Calculated properties

* Ge_In near the a-Al2O3/bixbyite In2O3(001) interface, 3.7 Å from interface 1, on the bixbyite In2O3 side: HISS (remark: one site in one model; shallow levels aren't counted) stable charge state across the band gap of bixbyite In2O3 1 e